Simulation summary

At the r2SCAN level, tetragonal Zr2MnIr3Si4 (space group P-4m2) shows a nearest neighbours (Ir–Si) of 2.34 Å, a nearest neighbours (Mn–Si) of 2.44 Å and a nearest neighbours (Zr–Si) of 2.89 Å.
According to r2SCAN+rVV10, hexagonal Ba2Au2BiSb (space group P-6m2) has a nearest neighbours (Au–Bi) of 2.80 Å, a nearest neighbours (Au–Sb) of 2.80 Å and a nearest neighbours (Ba–Au) of 3.61 Å.
According to r2SCAN, orthorhombic Mg3PtIn (space group Pmmn) has a nearest neighbours (Mg–Pt) of 2.65 Å and a nearest neighbours (Pt–In) of 2.68 Å.
At the r2SCAN level, YSc2Cu2 (space group P4/mbm) shows a nearest neighbours (Cu–Cu) of 2.58 Å, a nearest neighbours (Sc–Cu) of 2.79 Å and a nearest neighbours (Y–Cu) of 2.99 Å.
At the r2SCAN+rVV10 level, tetragonal Al2Se5 (space group I4/m) shows a nearest neighbours (Al–Se) of 2.41 Å and a nearest neighbours (Se–Se) of 2.67 Å.
According to r2SCAN, orthorhombic Ba5Pt2GaO11 (space group Pnma) has a nearest neighbours (Ga–O) of 1.80 Å, a nearest neighbours (Pt–O) of 1.95 Å and a nearest neighbours (Ba–O) of 2.48 Å.
According to r2SCAN, TiBe3 (space group R-3m) has a nearest neighbours (Be–Be) of 2.15 Å and a nearest neighbours (Ti–Be) of 2.59 Å.
At the r2SCAN+rVV10 level, C18H14N8 (space group P21/c) shows a nearest neighbours (H–N) of 1.01 Å, a nearest neighbours (C–H) of 1.08 Å, a nearest neighbours (C–N) of 1.17 Å and a nearest neighbours (C–C) of 1.38 Å.
According to r2SCAN, hexagonal Sc4InAl (space group P-6m2) has a nearest neighbours (Sc–Al) of 2.86 Å, a nearest neighbours (Sc–In) of 2.86 Å and a nearest neighbours (Sc–Sc) of 3.01 Å.
At the r2SCAN level, Ca4Cu5Ge3 (space group Cm) shows a nearest neighbours (Cu–Ge) of 2.47 Å, a nearest neighbours (Cu–Cu) of 2.52 Å, a nearest neighbours (Ca–Cu) of 2.90 Å and a nearest neighbours (Ca–Ge) of 3.01 Å.
At the r2SCAN level, orthorhombic Y2GaSi3 (space group Imm2) shows a nearest neighbours (Si–Si) of 2.30 Å, a nearest neighbours (Ga–Si) of 2.34 Å and a nearest neighbours (Y–Si) of 2.98 Å.
At the r2SCAN+rVV10 level, monoclinic Cs2Se2O5 (space group Cm) shows a nearest neighbours (Se–O) of 1.66 Å and a nearest neighbours (Cs–O) of 3.00 Å.
According to r2SCAN+U, RbUReO6 (space group Imm2) has a nearest neighbours (Re–O) of 1.87 Å, a nearest neighbours (U–O) of 2.12 Å and a nearest neighbours (Rb–O) of 3.12 Å.
According to r2SCAN+rVV10, rhombohedral BaPaAs2 (space group R-3m) has a nearest neighbours (Pa–As) of 2.93 Å and a nearest neighbours (Ba–As) of 3.31 Å.
According to r2SCAN+U+rVV10, monoclinic MgMn5Cl12 (space group C2/m) has a nearest neighbours (Mg–Cl) of 2.51 Å and a nearest neighbours (Mn–Cl) of 2.54 Å.
According to r2SCAN, Y6PdSi2 (space group P-62m) has a nearest neighbours (Y–Pd) of 2.94 Å and a nearest neighbours (Y–Si) of 2.99 Å.